Simulation summary

formula  space group  system  theory  remark  result  lab value
cubic cobalt  Fm-3m, No. 225  -  PBEsol  -  density 9.426 g/cm³; mean distance to the nearest neighbour 2.449 Å; lattice constant a 3.463 Å; mean distance from the Co site to its 12 nearest neighbours 2.449 Å  density = 8.67 g/cm³ (cubic, single crystal, 298 K, X-ray diffraction), a = 3.544 Å (fcc, high-temperature phase)
CdMg3O4  R-3m  -  r2SCAN  -  density 5.067 g/cm³; mean distance to the nearest neighbour 2.141 Å; lattice constant a 3.049 Å; lattice constant c 30.45 Å; mean distance from the Mg site to its 6 nearest neighbours 2.121 Å  -
hexagonal UReB3  P63/mmc, No. 194  +3.6% biaxial strain in the (0001) plane, other dimensions held  r2SCAN  -  mean distance to the nearest neighbour 2.070 Å; shortest distance from U to its first shell of neighbours 2.667 Å; longest distance from U to its first shell of neighbours 2.745 Å  -
triclinic C5H10N10S2  P-1, No. 2  -  HSE06+D3(BJ)  -  lowest optical phonon at the zone centre (negative if imaginary) 28.59 cm⁻¹  -
InAsO4  P21/c  -  rSCAN  -  volume 10.7 Å³/atom  -
triclinic ScBiTe3  P-1, No. 2  -  PBEsol  -  volume 32.3 Å³/atom  -
orthorhombic C3H5F5NNb  Pna21, No. 33  -  rVV10  -  formation energy -1.37 eV/atom  -
tetragonal VCo6Ge  P4/mmm, No. 123  -1.5% biaxial strain in the (001) plane  LDA  -  magnetic moment 0.42 μB/atom  -
trigonal MgZnSe2  P3m1, No. 156  +4.5% uniaxial strain along [0001], other dimensions held  PBEsol  -  hole mass (harmonic mean over directions) 0.345 m_e; energy relative to the unstrained cell 14.00 meV/atom; uniaxial stress, positive in tension 4.126 GPa  -
monoclinic Li2BaSnSTeSe2  Cm, No. 8  -  AM05  -  volume 28.0 Å³/atom  -
orthorhombic Fe3Pd5  Cmmm, No. 65  spins ferromagnetic  LDA  -  calculated band gap 0.00 eV  -
tetragonal RhCo3Ni2Ga6  I4/mmm, No. 139  on the lattice of RhCo3Ni2Al6  HSE06  -  calculated band gap 0.00 eV  -
orthorhombic VCoGe  Pnma, No. 62  -0.8% biaxial strain in the (001) plane  PBEsol  doubtful: the average over energy may be far from the value at the Fermi level itself, and can even change the other way  density of states within about 0.4 eV of the Fermi level 0.909 states/eV per atom  -
trigonal Pb4Hg2S5Se  P3m1, No. 156  -  r2SCAN  -  electron effective mass 0.13 m_e  -
MgCd3S2Se2  R3m  -  PBEsol+D3(BJ)  -  hole mass (harmonic mean over directions) 0.307 m_e; shear modulus (Hill average) 14.67 GPa; Young's modulus (Hill average) 40.68 GPa; elastic constant C11 85.02 GPa; elastic constant C12 50.15 GPa  -
cubic CsVN2  Fd-3m, No. 227  +0.5% uniaxial strain along [110]  Hartree-Fock  -  calculated band gap 7.65 eV  -
orthorhombic Rb4CsI5  Immm, No. 71  -  r2SCAN  -  shear modulus (Hill average) 5.22 GPa; Young's modulus (Hill average) 13.47 GPa; Poisson's ratio (Hill average) 0.289; longitudinal speed of sound in a polycrystal 2.240 km/s; transverse speed of sound in a polycrystal 1.219 km/s  -
tetragonal Li2CdSiTe4  I-42m, No. 121  -0.75% uniaxial strain along [001]  PBEsol  -  calculated band gap 1.23 eV  -
monoclinic NiV2Se6  C2/m, No. 12  -  HSE06  -  calculated band gap 0.00 eV  -
trigonal Au2In2Sn  P3m1, No. 156  -  r2SCAN  -  density 10.06 g/cm³; mean distance to the nearest neighbour 2.822 Å; lattice constant a 4.408 Å; lattice constant c 7.280 Å; mean distance from the Sn site to its 6 nearest neighbours 2.970 Å  -
orthorhombic LaZrNO2  Imma, No. 74  -  r2SCAN  doubtful  electron effective mass 0.78 m_e  -
tetragonal germanium diselenide  I-42d, No. 122  -0.5% biaxial strain in the (110) plane  LDA  doubtful: it relaxed to a cell whose proportions differ from the given one's by over 8%  energy relative to the unstrained cell 0.203 meV/atom; mean in-plane stress, positive in tension -0.259 GPa  -
W2CoAl3  R-3m  +1.5% biaxial strain in the (0001) plane  BLYP  -  density of states within about 0.2 eV of the Fermi level 0.309 states/eV per atom  -
orthorhombic BaCd3O4  Cmmm, No. 65  -  PBEsol  -  density of states within about 0.2 eV of the Fermi level 0.161 states/eV per atom  -
tetragonal MgScAl6  P4/mmm, No. 123  +0.5% biaxial strain in the (001) plane  MS-B86bl  -  volume 17.8 Å³/atom  -
tetragonal Cd2Zn2SeTe3  P-4m2, No. 115  -  HSE06  -  calculated smallest direct gap 1.645 eV; median energy of the optical transitions 5.461 eV  -
rhombohedral AlGaPbBr6  R3, No. 146  +1% uniaxial strain along [11-20]  HSE06+D3(BJ)  -  calculated smallest direct gap 3.604 eV  -
Mn2Ga3  P-3m1  -1.2% biaxial strain in the (0001) plane  PBEsol  -  energy relative to the unstrained cell 4.302 meV/atom; mean in-plane stress, positive in tension -4.079 GPa  -
hexagonal CsRbLa2O4  P-6m2, No. 187  -  PBEsol  -  formation energy -2.68 eV/atom  -
orthorhombic PbCd2STe2  Imm2, No. 44  +1.5% biaxial strain in the (001) plane  mTASK  -  calculated smallest direct gap 2.544 eV  -
tetragonal CrHfF6  I4/mmm, No. 139  spins alternating (001) planes  SCAN+rVV10  -  largest spin moment on one atom 3.754 μB  -
orthorhombic Cd3SiO  Imma, No. 74  -  r2SCAN  -  density of states within about 0.2 eV of the Fermi level 0.149 states/eV per atom  -